Simulation summary

1. Mo (space group Im-3m), Cl-H pair (Cl on Mo's site and interstitial H), 108-site supercell, 3.29 Å apart, sharing 1 host neighbour, H beside 4 Mo: DFT-r2SCAN change in the relaxation volume on pairing -0.2 Å³, largest displacement of a host atom 0.12 Å, Bader charge of Cl -0.79 e, shortest Cl-Mo distance 2.52 Å, displacement of Cl off the lattice site 0.36 Å, Bader charge of H -0.52 e
2. reaction Rh(C2H4)2(Cp)* → Rh(cyclo[CCHCHCHCH])(C2H4)2* + H* on Rh(211) precovered with 7.9 O per nm², 1.78 nm² cell: optB88-vdW//rev-vdW-DF2 (remark: the same calculation in rev-vdW-DF2 missed its lab check on clean surfaces' barriers; the barrier may be too high, as the path starts above the reactants' lowest state) energy of the transition state relative to the gas-phase reactant 0.07 eV
3. hydroxylated α-cristobalite SiO₂(101) (single silanols, 4.9 OH/nm²), band of the O-H stretch of weakly hydrogen-bonded OH bonded to Si (the higher in wavenumber of 2 such; 4 modes per cell), 1.6 nm² cell: r2SCAN+rVV10 (remark: not checked against measurements) infrared intensity (per cell, field normal to the surface) 14 km/mol
4. Er-substituted polar orthorhombic ZrO₂ with Er on 6.25% of cation sites and 1.56% of the O sites vacant to compensate it, (001) film at 0% biaxial strain, one quasi-random Zr30Er2O63 cell, uniform polarization reversal through the tetragonal structure: r2SCAN+rVV10 (remark: 4f levels left out) volume per cation site (at the transition state) 34.25 Å³, computed band gap (at the transition state) 4.12 eV
5. Ta adatom on monolayer 1H-MoS₂ (free-standing, one S vacancy in the upper face) under 2% biaxial tension: RPBE on r2SCAN+rVV10 geometries (remark: not checked against measurements; from below, a trap on the path costs more to leave; leaving the opening costs more) barrier to pass through the sheet from where it lands (from above) 3.00 eV, barrier to pass through the sheet from where it lands (from below) 1.69 eV
6. amorphous 1:4:1 indium-gallium-zinc oxide, O atom (bonded to 2 Ga and 1 Zn at 1.83 to 1.99 Å), defect-free, quenched sample 8: HSE06 on r2SCAN geometries (remark: such values missed their lab check; a learned potential made the glass) quadrupole coupling C_Q of ¹⁷O 4.86 MHz
7. fluorine-passivated α-Al₂O₃(0001) with 10.2 fluorine atoms per nm², reaction Al* + F* + CH3OH(g) → Al(OCH3)* + HF(g) at a top Al atom (originally bonded to 3 F and 3 O), in a rebuilt form of the surface, 1.37 nm² cell: HSE06-D3(BJ)//r2SCAN+rVV10 (remark: not checked against measurements; the surface has many rebuilt forms, and lower ones may exist) reaction energy of the ligand's uptake -0.58 eV
8. wurtzite AlN (space group P63mc), Ga on Al's site next to Zn on Al's site, charge +1, spin 1, about Cs symmetry, nucleus: Al with 4 N at 1.87 to 1.91 Å, 1.91 Å from the atom with the most spin: DD-PBE0 on HSE06 geometries quadrupole coupling eQVzz/h of ²⁷Al 4.43 MHz, net spin on the atom (in its Voronoi cell) -0.002 electrons
9. monoclinic hafnium oxide, N–Sc defect pair (NO–ScHf), charge +1, spin 1/2, on the O site with 3 Hf at a mean 2.08 Å, about C1 symmetry, nucleus: Sc with 6 O at 2.05 to 2.26 Å and 1 N at 2.13 Å, part of the defect, 2.13 Å from the atom with the most spin: r2SCAN on HSE06 geometries (remark: not checked against measurements) quadrupole coupling eQVzz/h of ⁴⁵Sc 22.1 MHz
10. reaction Ni(acac)2* + H* → Ni(acac)* + Hacac* on Al/Ni-terminated NiAl(110) precovered with 11.0 H per nm², 1.64 nm² cell, Hacac: acetylacetone (enol), acac: acetylacetonate: r2SCAN+rVV10//rev-vdW-DF2 (remark: the same calculation in rev-vdW-DF2 missed its lab check on clean surfaces' barriers; a lower path, on which other bonds change too, may exist; only an estimate, as no saddle converged) activation barrier from the separately adsorbed reactants 1.20 eV
11. solid Lu(C11H24N3)(C5H5)2 (C11H24N3 has SMILES CC(C)[N-]C(=NC(C)(C)C)NC(C)C), molecular crystal, space group Pbca, 8 formula units per primitive cell, hypothetical packing copied from the Yb analogue: r2SCAN-D4//rev-vdW-DF2 (remark: the same calculation in rev-vdW-DF2 missed its lab check on differences between like compounds) static sublimation energy (no vibrations) 120.1 kJ/mol, sublimation enthalpy at 298 K (estimated as the static energy minus 2RT) 115.2 kJ/mol, D4 dispersion part of the static sublimation energy 79.3 kJ/mol
12. surface reaction TiBr₄* + SiI₃* → TiBr₃* + SiBrI₃* on the Si-terminated C49-TiSi₂(021) surface (axes a < c < b): harmonic transition-state theory on RPBE//rev-vdW-DF2 (remark: an adsorbed state has a lower form, perhaps behind a barrier; the surface itself rearranges; an adsorbate has partly split; close to its periodic image, so may depend on the cell's size; only an estimate, as no saddle converged; further bonds break past the saddle) log10 of the forward rate constant in s⁻¹ (200 °C, per site at unit coverages) -5.8, log10 of the forward rate constant in s⁻¹ (300 °C, per site at unit coverages) -2.7, log10 of the forward rate constant in s⁻¹ (400 °C, per site at unit coverages) -0.5
13. ceria (CeO2) (space group Fm-3m), Rh on Ce's site: DFT-r2SCAN (remark: this charge state isn't settled) Bader charge of the Rh atom (defect charge +7) 1.93 e, Bader charge of the Rh atom (defect charge +6) 1.98 e
14. β-Si3N4(10-10) with 4.5 NH2 and 4.5 NH per nm², O atom (bonded to Si of the surface; accepting 2 H bonds from N) of reacted O2 (split into O (on Si) and H2NO (with NH2 from the slab, with no bond to the surface)), coverage 0.76 per nm²: HSE06 ΔSCF on r2SCAN+rVV10 geometries (remark: its lab check passed, but had no case like this; other products may be lower; less sure, as electrons probably drifted into a level that the hole pulls down) core-level O 1s binding energy (from the vacuum level of the adsorbate-free surface, calibrated to one measured line) 533.49 eV
15. layered hexagonal (held flat) AlN with Ca on 16.7% of the cation sites and Zr on 16.7% of the cation sites, clamped to the wurtzite phase's (0001) plane at 0% biaxial strain, one quasi-random Al32Ca8Zr8N48 cell: DFT-r2SCAN (remark: not checked against measurements) energy relative to the wurtzite film 315.4 meV per formula unit
16. interstitial Li in amorphous ZrB₂, relaxed from the largest voids, mean over sites: DFT-r2SCAN (remark: this method missed its lab check; a learned potential made the glass; single hops understate the barrier to diffusion) barrier of the easiest single hop 1.78 eV, solution energy at the easiest hop's saddle (against bulk Li) 2.09 eV
17. the reaction CH3OH* → CH3* + OH* on Si-terminated ZrSi2(021) (axes c < a < b): rev-vdW-DF2 (remark: a lower path, on which other bonds change too, may exist) C-O distance in the transition state (breaking bond) 2.10 Å, magnitude of the transition state's imaginary frequency (rigid slab) 411 cm-1, net Bader charge on the adsorbate in the transition state -0.52 e, zero-point correction to the forward barrier -0.15 eV
18. gas-phase abstraction Pt(CH3)3Cp + O → Pt(CH2)(CH3)2Cp + OH: PW6B95-D3(BJ)//ωB97X-D3(BJ) (remark: the same calculation in ωB97M-V missed its lab check on transition metals' reaction enthalpies) reaction enthalpy at 298 K -12.1 kJ/mol
19. substitutional W on the Al site at the Al₃Sc(111)/Ti(0001) coincidence interface, one solute atom per 0.87 nm², matched at 1:4 surface cells, rotated by 0°, Ti strained by -1.6% and -1.6%: RPBE (remark: the same calculation in r2SCAN missed its lab check; an idealized interface, with no sites tried inside the Ti; the conductor would break within itself first) Rice-Wang change in the work of separation per solute atom (negative if embrittling) (solute on the Al3Sc fracture surface) 0.16 eV
20. amorphous Ga-Zn-O with Ga:Zn = 5:1, O atom (bonded to 2 Ga and 1 Zn; 3.28 Å from the defect) at interstitial H (charge -1; as a hydroxyl; nearest metals Ga at 2.5 Å, Zn at 2.6 Å, Ga at 2.7 Å, Zn at 2.8 Å and Ga at 3.0 Å): DFT-r2SCAN (remark: not checked against measurements; a learned potential made the glass; metals trap two of the electrons; without the cell's charged background, about 0.2 eV higher per unit of positive charge; with the core hole its sign may differ) initial-state O 1s binding-energy shift (relative to its element's mean in the defect-free film) 0.30 eV, initial-state O 1s binding-energy shift (relative to the same atom without the defect) 0.07 eV
21. reaction of F⁻(aq) with the low-k SiOCH model cluster Si(CH₃)(OH)₂-OSiH₃ that breaks the Si–O bond, 4 further explicit waters, etchant at 1 mol/L, associative path: ωB97M-V/C-PCM//B3LYP-D4 (remark: this method missed its lab check; the change with temperature is unreliable) log10 of the Eyring rate per bond in s⁻¹ (80 °C, 1 mol/L of etchant) 2.6
22. amorphous In-Ga-O with In:Ga = 1:1, O atom (bonded to 2 In and 2 Ga at 1.85 to 2.31 Å), defect-free, quenched sample 8: HSE06 on r2SCAN geometries (remark: such values missed their lab check; a learned potential made the glass) quadrupole coupling C_Q of ¹⁷O -1.65 MHz
23. aluminum antimonide (space group F4̄3m), O dopant on a Sb site (OSb), charge +1, O relaxed off the site, no free-carrier scattering, 1e20 defects/cm³, 300 K, relaxation-time approximation: PBEsol (partly with r2SCAN force constants) + T-matrix and Boltzmann transport (remark: the same calculation in r2SCAN missed its lab check on dopants that give free carriers; the defect's scattering is probably a little low) phonon frequency (below which 50% of the heat is carried) 0.73 THz, phonon mean free path (below which 50% of the heat is carried) 450 nm
24. amorphous In-Ga-O with In:Ga = 3:1, O atom (bonded to 2 In and 1 Ga; 3.92 Å from the defect) at interstitial H (charge -1; as a hydroxyl; nearest metals In at 2.5 Å, In at 2.5 Å, In at 2.8 Å, In at 3.0 Å and In at 3.3 Å): DFT-r2SCAN (remark: not checked against measurements; a learned potential made the glass; it may ionize in a larger cell; metals trap two of the electrons, and in HSE06 such forms are almost never as stable as charge +1; includes a lasting rearrangement of the glass; without the cell's charged background, about 0.2 eV higher per unit of positive charge; with the core hole its sign may differ) initial-state O 1s binding-energy shift (relative to its element's mean in the defect-free film) 0.06 eV, initial-state O 1s binding-energy shift (relative to the same atom without the defect) -0.27 eV